DFT results

Formula & Symmetry & System & Functional & Result \\
\hline
trigonal SrMgPt2Si2 & #164 & - & HSE06 & theoretical band gap 0.00 eV \\
Mo5Ir3Ni2 & Cm & at 10 GPa & HSE12s & density of states within about 0.2 eV of the Fermi level 0.622 states/eV per atom \\
cubic K2GeF6 & - & - & PBEsol & shear modulus (Hill average) 9.04 GPa; Young's modulus (Hill average) 23.60 GPa; Poisson's ratio (Hill average) 0.306; longitudinal speed of sound in a polycrystal 3.179 km/s; transverse speed of sound in a polycrystal 1.682 km/s \\
ZrSn3S7Te & P3m1 & +0.8% uniaxial strain along [1-100] & r²SCAN+rVV10 & mean transverse strain -0.225 % \\
Ga3Al4As6Sb & Imm2 & - & r²SCAN & theoretical smallest direct gap 1.166 eV \\
orthorhombic TiRhP & #62 & - & r²SCAN+SOC & density of states within about 0.4 eV of the Fermi level 0.347 states/eV per atom \\
CuNiSn8 & C222 & - & PBEsol & volume 22.7 Å³/atom \\
tetragonal Ba2Au4GaGe3 & #115 & - & r²SCAN & theoretical band gap 0.00 eV \\